DFT results

r2SCAN run on WNiIr2 in Pmmm, no. 47 finished: states at Fermi level with spin-orbit coupling = 0.91 per eV per atom, cohesive energy with spin-orbit coupling = 6.43 eV/atom
r2SCAN+U shifted to the HSE06 gap run on VO in Pmmn, no. 59 finished: onset of direct absorption at 1 per μm = 3.78 eV, theoretical onset above band gap = 0.63 eV, onset of direct absorption at 10 per μm = 4.31 eV, direct absorption at 589 nm = 0.00 per μm, efficiency of an ideal solar cell 0.5 μm thick by direct absorption = 0.3 %
r2SCAN run on Ca2RhNbO6 in P2_1/c, no. 14 finished: electron effective mass = 0.63 m_e
r2SCAN run on EuGd2O4 in Fd-3m, no. 227 finished: largest spin moment within a sphere = 6.86 μB, mean spin splitting in the top 1 eV of filled states = 0.001 eV, mean spin splitting in the bottom 1 eV of empty states = 0.026 eV, best other order less best altermagnet = 0.4 meV per magnetic atom
r2SCAN+U run on Ba2Mn(AsO4)2 in P-1, no. 2 finished: electron mass (at 10° from [110]) = 0.41 m_e, electron mass (at 3° from [1−10]) = 0.52 m_e, electron mass (at 9° from the normal to the ab plane) = 0.54 m_e
HSE06 run on CaYAuTe3 in P2_1/m, no. 11 finished: theoretical least direct gap = 0.88 eV, theoretical band gap with spin-orbit coupling = 0.65 eV, theoretical least direct gap with spin-orbit coupling = 0.78 eV
r2SCAN run on Sc5RuZn4 in P4/mmm, no. 123 finished: field gradient Vzz (Ru) = 5.18 ×10²¹ V/m², field gradient's asymmetry (Ru) = 0.00, quadrupole coupling size (Ru) = 57.7 MHz, highest NQR line (Ru) = 17.3 MHz
r2SCAN run on ScIn(BO3)2 in R-3 finished: electron effective mass = 0.75 m_e